Relaxed structures from a DFT study of Cd on Ga's site at the As core of the 30° Shockley partial in GaAs (F-43m)

They can include metastable forms and reference structures, such as a clean host or a free molecule. Learned potentials proposed many of the starting structures, and made any amorphous part.

The defect in the dipole's cell (As288CdGa287, charge -1), relaxed in r2SCAN:
576
Lattice="21.4436 -19.6645 0.9696 20.3312 19.6645 -0.8532 0 0 16.0337" pbc="T T T"
As 12.494 9.421 -0.367
Ga 28.723 10.226 -0.286
As 17.192 6.13 -0.186
As 24.149 6.121 -0.153
Ga 19.511 6.938 -0.154
Ga 26.455 6.936 -0.206
As 19.487 9.393 -0.165
As 26.425 9.386 -0.209
Ga 14.83 10.222 -0.237
Ga 21.802 10.206 -0.159
As 14.856 12.682 -0.208
Ga 24.113 13.478 -0.15
As 21.909 2.85 -0.072
Ga 17.243 3.674 -0.121
Ga 24.213 3.669 -0.098
As 21.804 12.66 -0.123
Ga 17.188 13.49 -0.134
As 24.136 15.931 -0.077
Ga 15.211 0.388 0.024
Ga 22.023 0.397 0.048
As 17.252 15.945 -0.048
Ga 19.583 16.778 -0.02
As 13.003 -0.487 0.086
Ga 26.86 -2.856 0.237
Ga 12.997 -2.91 0.273
As 31.643 -3.581 0.394
Ga 10.732 -6.295 0.473
Ga 31.623 -6.063 0.493
As 10.762 -3.892 0.482
As 8.393 -7.008 0.599
Ga 6.1 -2.894 0.724
As 6.11 -0.421 0.844
Ga 34 -2.805 0.86
Ga 3.883 0.444 0.954
As 41.223 -0.423 1.097
Ga 38.935 0.411 1.159
As 4.217 2.885 1.2
As 34.162 -0.363 1.278
Ga 6.587 3.678 1.269
As 6.638 6.142 1.366
Ga 34.489 3.748 1.505
As 34.527 6.189 1.536
As 11.389 2.952 1.626
Ga 8.982 6.941 1.551
Ga 11.327 10.26 1.614
As 32.189 2.996 1.674
As 13.702 6.165 1.713
Ga 29.907 6.997 1.672
As 29.891 9.435 1.695
As 9.551 -0.639 1.782
Ga 13.711 3.71 1.773
Ga 27.677 3.679 1.849
As 27.621 6.135 1.79
Ga 16.023 6.964 1.802
As 16.007 9.417 1.782
As 22.956 9.384 1.842
Ga 18.33 10.221 1.837
Ga 25.265 10.196 1.804
As 25.255 12.643 1.835
As 18.423 2.852 1.907
As 25.38 2.856 1.909
Ga 20.734 3.666 1.918
As 20.674 6.119 1.86
Ga 22.986 6.932 1.852
As 18.342 12.675 1.874
Ga 20.661 13.49 1.893
As 23.221 -0.421 2.048
As 30.042 -0.406 1.954
Ga 25.519 0.403 2.009
As 20.711 15.945 1.976
Ga 23.028 16.776 1.957
As 16.262 -0.415 2.118
Ga 18.558 0.401 2.072
As 18.73 -16.79 2.208
Ga 21.042 -15.959 2.175
As 21.042 -3.686 2.192
Ga 16.399 -2.865 2.222
Ga 23.354 -2.871 2.193
Cd 11.854 0.47 2.187
As 21.108 -13.503 2.251
Ga 16.499 -12.671 2.313
Ga 23.429 -12.685 2.26
As 16.504 -10.223 2.337
As 23.451 -10.228 2.289
Ga 18.812 -9.405 2.292
Ga 25.776 -9.414 2.331
As 18.789 -6.954 2.276
As 25.768 -6.956 2.306
Ga 21.1 -6.138 2.258
As 14.107 -3.698 2.316
As 28.051 -3.675 2.284
Ga 30.372 -2.818 2.32
Ga 14.155 -6.147 2.356
Ga 28.092 -6.13 2.377
Ga 9.532 -2.999 2.401
Ga 32.17 0.656 2.376
As 30.446 -10.246 2.48
Ga 11.876 -9.436 2.469
As 11.862 -6.997 2.499
As 32.793 -6.928 2.533
Ga 7.224 -6.21 2.617
As 7.238 -3.776 2.673
Ga 7.49 0.375 2.724
Ga 35.135 -6.147 2.755
As 35.19 -3.689 2.842
Ga 37.547 -2.889 2.936
As 2.831 -0.424 2.974
Ga 0.549 0.419 3.036
As 37.789 -0.436 3.145
Ga 35.507 0.368 3.243
As 7.795 2.806 3.253
As 35.616 2.856 3.46
Ga 10.163 3.621 3.576
As 10.15 6.105 3.603
Ga 33.379 6.99 3.561
As 12.493 9.414 3.647
Ga 31.082 3.848 3.689
As 31.05 6.262 3.68
Ga 12.488 6.937 3.692
Ga 28.736 10.224 3.72
As 14.903 2.841 3.825
As 28.84 2.862 3.841
As 17.185 6.121 3.822
Ga 26.462 6.947 3.8
As 19.487 9.391 3.843
As 26.431 9.397 3.797
Ga 14.826 10.225 3.774
As 14.846 12.687 3.805
As 21.913 2.852 3.931
Ga 17.228 3.66 3.887
Ga 24.215 3.67 3.907
As 24.156 6.123 3.853
Ga 19.505 6.934 3.857
Ga 21.804 10.208 3.85
As 21.815 12.665 3.885
Ga 17.179 13.49 3.881
Ga 24.129 13.486 3.858
As 24.179 15.944 3.931
Ga 22.058 0.4 4.041
Ga 28.913 0.382 3.979
As 17.234 15.946 3.974
Ga 19.563 16.775 3.995
As 19.766 -0.419 4.064
As 26.628 -0.42 4.057
Ga 15.063 0.389 4.128
As 22.184 -16.784 4.172
Ga 17.578 -15.965 4.23
Ga 24.514 -15.954 4.181
As 17.576 -3.692 4.221
As 24.531 -3.692 4.22
Ga 19.875 -2.87 4.188
As 17.641 -13.507 4.299
As 24.586 -13.498 4.267
Ga 19.951 -12.685 4.263
Ga 26.921 -12.686 4.329
As 19.967 -10.228 4.292
As 26.952 -10.222 4.349
Ga 22.283 -9.411 4.289
As 15.327 -6.967 4.344
As 22.266 -6.957 4.271
Ga 17.63 -6.142 4.283
Ga 24.586 -6.145 4.295
Ga 26.847 -2.864 4.253
As 13.05 -10.241 4.439
Ga 15.35 -9.412 4.352
As 29.297 -6.926 4.407
As 31.659 -3.579 4.399
Ga 12.962 -2.912 4.352
As 12.801 -0.505 4.354
Ga 29.284 -9.399 4.458
Ga 10.671 -6.133 4.49
Ga 31.629 -6.062 4.499
As 10.637 -3.661 4.494
As 8.384 -6.996 4.605
Ga 6.17 -2.906 4.723
As 6.411 -0.442 4.813
Ga 34.04 -2.843 4.853
Ga 4.093 0.414 4.937
Ga 32.256 0.651 4.859
As 41.151 -0.425 5.128
Ga 38.865 0.414 5.202
As 4.251 2.873 5.199
Ga 6.605 3.671 5.246
As 34.379 -0.43 5.274
As 6.648 6.138 5.363
Ga 34.51 3.753 5.484
As 34.535 6.192 5.544
As 32.227 2.976 5.638
Ga 8.981 6.952 5.561
Ga 11.327 10.262 5.623
As 11.383 2.766 5.692
As 13.672 6.109 5.726
Ga 29.902 7.005 5.71
As 29.889 9.44 5.716
Ga 13.713 3.639 5.801
Ga 27.668 3.684 5.827
As 27.615 6.138 5.798
Ga 16.002 6.931 5.808
As 15.995 9.393 5.788
As 22.96 9.386 5.85
Ga 18.322 10.206 5.843
Ga 25.269 10.198 5.814
As 30.244 -0.349 5.947
As 18.433 2.853 5.909
As 25.373 2.856 5.918
Ga 20.742 3.669 5.923
As 20.68 6.122 5.866
Ga 22.991 6.934 5.857
As 25.259 12.647 5.85
As 18.341 12.663 5.878
Ga 20.662 13.485 5.896
Ga 25.481 0.403 6.046
As 20.717 15.942 5.975
Ga 23.034 16.78 5.951
As 16.338 -0.427 6.084
As 23.194 -0.423 6.074
Ga 18.614 0.404 6.057
As 18.716 -16.788 6.22
Ga 21.033 -15.957 6.186
As 21.041 -3.688 6.206
Ga 16.417 -2.879 6.221
Ga 23.35 -2.873 6.204
As 21.103 -13.502 6.26
Ga 16.505 -12.668 6.318
Ga 23.424 -12.678 6.269
As 16.505 -10.22 6.348
As 23.452 -10.222 6.297
Ga 18.813 -9.406 6.303
Ga 25.779 -9.407 6.342
As 18.789 -6.955 6.29
As 25.776 -6.947 6.313
Ga 21.099 -6.14 6.27
As 14.137 -3.748 6.32
As 28.075 -3.655 6.288
Ga 30.401 -2.781 6.318
Ga 11.665 0.369 6.328
Ga 11.876 -9.443 6.443
As 11.866 -7.005 6.439
Ga 14.172 -6.185 6.366
Ga 28.104 -6.116 6.383
As 30.446 -10.24 6.493
As 32.789 -6.926 6.545
Ga 7.231 -6.211 6.635
Ga 9.535 -3.009 6.622
As 7.232 -3.772 6.717
Ga 35.129 -6.144 6.776
As 35.175 -3.685 6.878
As 2.869 -0.417 6.912
Ga 7.363 0.428 6.94
Ga 37.526 -2.877 6.958
Ga 0.581 0.42 6.991
As 37.705 -0.418 7.202
As 9.531 -0.616 7.269
Ga 35.41 0.445 7.334
As 7.761 2.852 7.28
As 35.599 2.901 7.48
Ga 10.158 3.597 7.61
As 10.153 6.082 7.598
Ga 33.372 6.993 7.568
Ga 31.084 3.729 7.675
As 31.069 6.18 7.678
Ga 12.486 6.931 7.701
As 12.492 9.408 7.653
Ga 28.724 10.226 7.732
As 14.945 2.846 7.844
As 28.812 2.886 7.839
As 17.192 6.129 7.829
Ga 26.456 6.937 7.811
As 26.426 9.388 7.808
Ga 14.827 10.214 7.781
As 14.854 12.676 7.809
Ga 29 0.442 7.911
As 21.911 2.85 7.942
Ga 17.256 3.676 7.894
Ga 24.215 3.67 7.918
As 24.15 6.122 7.864
Ga 19.511 6.939 7.863
As 19.487 9.393 7.851
Ga 21.803 10.206 7.858
As 21.806 12.661 7.894
Ga 17.186 13.487 7.884
Ga 24.117 13.478 7.867
As 24.14 15.932 7.941
As 26.702 -0.407 8.031
As 17.251 15.943 7.97
Ga 19.582 16.777 7.997
As 19.742 -0.419 8.094
Ga 15.225 0.407 8.081
Ga 22.036 0.398 8.067
As 22.193 -16.784 8.171
Ga 17.579 -15.961 8.246
Ga 24.524 -15.957 8.178
As 17.57 -3.692 8.237
As 24.543 -3.684 8.225
Ga 19.871 -2.87 8.2
As 12.984 -0.461 8.219
As 17.64 -13.505 8.309
As 24.588 -13.501 8.267
Ga 19.951 -12.684 8.274
Ga 26.923 -12.697 8.33
As 19.971 -10.229 8.301
Ga 22.286 -9.41 8.298
As 22.274 -6.955 8.279
Ga 17.624 -6.144 8.296
Ga 24.593 -6.139 8.301
Ga 12.997 -2.923 8.322
Ga 26.86 -2.854 8.252
As 13.029 -10.223 8.448
As 26.951 -10.23 8.356
Ga 15.343 -9.424 8.367
As 15.322 -6.978 8.367
As 29.292 -6.927 8.419
As 31.642 -3.581 8.411
Ga 29.281 -9.4 8.469
Ga 10.735 -6.304 8.49
Ga 31.622 -6.063 8.511
As 10.762 -3.896 8.499
As 8.395 -7.006 8.615
Ga 6.106 -2.9 8.737
Ga 33.999 -2.805 8.877
As 6.145 -0.426 8.871
Ga 3.906 0.441 8.979
As 41.222 -0.424 9.114
Ga 38.934 0.411 9.176
As 4.222 2.884 9.217
As 34.16 -0.363 9.294
Ga 6.588 3.683 9.279
As 6.637 6.143 9.382
Ga 34.488 3.747 9.522
As 34.527 6.187 9.553
Ga 8.984 6.928 9.568
Ga 11.327 10.255 9.63
As 11.424 2.805 9.694
As 32.189 2.996 9.691
As 13.685 6.127 9.733
Ga 29.908 6.997 9.689
As 29.892 9.435 9.712
As 9.586 -0.624 9.793
Ga 13.741 3.666 9.809
As 27.622 6.135 9.807
Ga 16.013 6.941 9.819
As 15.998 9.4 9.799
Ga 25.271 10.202 9.821
As 18.432 2.854 9.925
As 25.382 2.857 9.926
Ga 20.743 3.668 9.935
Ga 27.678 3.68 9.866
As 20.678 6.122 9.876
Ga 22.989 6.936 9.869
As 22.961 9.389 9.859
Ga 18.323 10.211 9.853
As 18.339 12.668 9.89
As 25.264 12.653 9.853
Ga 20.659 13.486 9.909
As 30.041 -0.405 9.971
Ga 25.527 0.405 10.026
As 20.71 15.942 9.993
Ga 23.027 16.774 9.974
As 16.288 -0.418 10.141
As 23.232 -0.421 10.066
Ga 11.771 0.393 10.125
Ga 18.582 0.405 10.092
As 18.73 -16.79 10.225
Ga 21.042 -15.959 10.191
As 21.051 -3.689 10.21
Ga 16.414 -2.871 10.24
Ga 23.36 -2.872 10.21
As 21.106 -13.504 10.267
Ga 16.501 -12.678 10.329
Ga 23.427 -12.685 10.276
As 23.449 -10.228 10.305
Ga 18.815 -9.41 10.309
Ga 25.774 -9.413 10.347
As 18.796 -6.959 10.294
As 25.767 -6.955 10.322
Ga 21.106 -6.141 10.275
As 14.123 -3.712 10.339
As 28.05 -3.671 10.3
Ga 30.372 -2.817 10.336
As 16.509 -10.233 10.355
Ga 14.162 -6.164 10.377
Ga 28.09 -6.125 10.393
Ga 9.563 -3.012 10.433
Ga 32.169 0.656 10.393
As 30.447 -10.256 10.496
Ga 11.879 -9.441 10.486
As 11.865 -7 10.517
As 32.792 -6.932 10.55
Ga 7.237 -6.199 10.635
As 7.253 -3.756 10.69
Ga 35.134 -6.149 10.772
Ga 7.494 0.412 10.764
As 35.189 -3.691 10.858
Ga 37.545 -2.89 10.952
As 2.832 -0.425 10.988
Ga 0.549 0.419 11.05
As 37.786 -0.436 11.16
Ga 35.505 0.368 11.259
As 7.797 2.828 11.274
As 35.615 2.856 11.476
Ga 10.177 3.583 11.628
As 10.16 6.074 11.606
Ga 33.379 6.988 11.578
Ga 31.082 3.848 11.706
As 31.05 6.261 11.697
Ga 12.49 6.929 11.712
As 12.492 9.407 11.662
Ga 28.737 10.226 11.737
As 17.186 6.122 11.84
Ga 26.464 6.949 11.816
As 26.432 9.399 11.815
Ga 14.824 10.22 11.791
As 14.845 12.683 11.821
As 14.923 2.85 11.86
As 21.917 2.853 11.949
As 28.84 2.862 11.858
Ga 17.248 3.666 11.91
Ga 24.218 3.671 11.925
As 24.159 6.125 11.87
Ga 19.508 6.936 11.873
As 19.488 9.392 11.859
Ga 21.805 10.209 11.867
As 21.817 12.666 11.901
Ga 17.177 13.488 11.897
Ga 24.131 13.488 11.875
As 24.182 15.946 11.947
Ga 28.914 0.382 11.998
As 17.232 15.944 11.989
Ga 19.561 16.774 12.01
As 19.786 -0.421 12.077
As 26.629 -0.419 12.076
Ga 15.055 0.402 12.111
Ga 22.073 0.402 12.057
As 22.184 -16.783 12.188
Ga 17.578 -15.966 12.248
Ga 24.514 -15.954 12.198
As 17.585 -3.696 12.238
As 24.533 -3.692 12.239
Ga 19.884 -2.872 12.204
As 12.727 -0.434 12.232
As 17.641 -13.509 12.318
As 24.584 -13.498 12.282
Ga 19.951 -12.685 12.281
Ga 26.917 -12.684 12.345
As 19.967 -10.229 12.311
Ga 22.283 -9.412 12.307
As 22.268 -6.958 12.29
Ga 17.636 -6.146 12.298
Ga 24.587 -6.145 12.312
Ga 12.945 -2.884 12.33
Ga 26.848 -2.862 12.271
As 26.95 -10.221 12.364
Ga 15.355 -9.423 12.368
As 15.337 -6.98 12.358
As 29.296 -6.923 12.42
As 31.659 -3.578 12.414
As 13.051 -10.243 12.457
Ga 29.282 -9.394 12.467
Ga 10.676 -6.14 12.509
Ga 31.628 -6.061 12.513
As 10.64 -3.664 12.525
As 8.386 -6.992 12.624
Ga 6.173 -2.9 12.744
As 6.411 -0.435 12.833
Ga 34.04 -2.842 12.869
Ga 32.256 0.651 12.877
Ga 4.088 0.417 12.951
As 41.146 -0.425 13.139
Ga 38.861 0.414 13.216
As 4.248 2.875 13.216
As 34.379 -0.429 13.29
Ga 6.599 3.677 13.279
As 6.646 6.143 13.376
Ga 34.51 3.753 13.501
As 34.535 6.193 13.562
Ga 8.981 6.959 13.557
Ga 11.327 10.265 13.635
As 11.376 2.781 13.732
As 32.227 2.976 13.655
As 13.673 6.111 13.747
Ga 29.902 7.006 13.727
As 29.889 9.441 13.732
Ga 13.714 3.641 13.832
Ga 27.668 3.684 13.845
As 27.616 6.139 13.815
Ga 16.003 6.932 13.829
As 15.995 9.394 13.805
Ga 25.268 10.197 13.831
As 18.437 2.855 13.932
As 25.373 2.856 13.936
Ga 20.745 3.67 13.942
As 20.68 6.122 13.883
Ga 22.991 6.934 13.873
As 22.959 9.386 13.866
Ga 18.322 10.206 13.86
As 25.257 12.646 13.867
As 18.341 12.663 13.894
Ga 20.661 13.485 13.912
As 30.244 -0.349 13.966
Ga 18.612 0.405 14.049
As 20.715 15.941 13.99
Ga 23.031 16.781 13.967
As 16.335 -0.424 14.064
As 23.195 -0.423 14.095
Ga 25.482 0.403 14.066
As 18.715 -16.788 14.238
Ga 21.032 -15.956 14.203
As 21.041 -3.688 14.226
Ga 16.412 -2.876 14.227
Ga 23.351 -2.873 14.223
As 21.103 -13.501 14.278
Ga 16.505 -12.668 14.337
Ga 23.423 -12.677 14.287
As 23.452 -10.221 14.314
Ga 18.813 -9.406 14.321
As 18.789 -6.954 14.309
As 25.777 -6.947 14.331
Ga 21.1 -6.14 14.288
As 14.129 -3.735 14.301
As 28.075 -3.655 14.306
Ga 30.401 -2.781 14.335
Ga 11.627 0.37 14.313
As 16.506 -10.221 14.368
Ga 25.779 -9.407 14.359
Ga 14.171 -6.176 14.359
Ga 28.104 -6.116 14.399
As 30.445 -10.235 14.494
Ga 11.877 -9.443 14.46
As 11.868 -7.006 14.458
As 32.789 -6.924 14.559
Ga 7.228 -6.212 14.654
As 7.224 -3.775 14.737
Ga 9.523 -3.002 14.65
Ga 35.13 -6.143 14.791
As 35.175 -3.685 14.894
As 2.855 -0.416 14.92
Ga 37.526 -2.877 14.974
Ga 0.572 0.421 15.001
Ga 7.355 0.434 14.963
As 37.705 -0.417 15.218
As 9.505 -0.623 15.295
As 7.761 2.862 15.299
Ga 35.411 0.445 15.35
As 35.6 2.902 15.497
Ga 10.146 3.666 15.629
As 10.142 6.133 15.593
Ga 33.372 6.995 15.585
Ga 31.084 3.73 15.692
As 31.069 6.181 15.695
Ga 12.487 6.949 15.717
Ga 29 0.442 15.929
As 14.936 2.841 15.867
As 28.812 2.886 15.856
As 19.724 -0.416 16.103
As 26.701 -0.408 16.051
As 22.19 -16.784 16.187
Ga 24.521 -15.955 16.197
As 24.542 -3.684 16.244
Ga 19.862 -2.867 16.214
Ga 17.579 -15.96 16.264
As 17.64 -13.503 16.328
As 24.589 -13.499 16.283
Ga 19.951 -12.683 16.292
Ga 26.926 -12.696 16.349
As 19.971 -10.227 16.319
Ga 22.286 -9.409 16.317
As 22.273 -6.954 16.298
Ga 17.618 -6.137 16.31
Ga 24.593 -6.139 16.319
As 17.559 -3.685 16.251
As 26.952 -10.23 16.373
Ga 15.339 -9.411 16.381
As 15.313 -6.963 16.375
As 29.293 -6.929 16.433
As 13.029 -10.221 16.466
Ga 29.283 -9.402 16.48
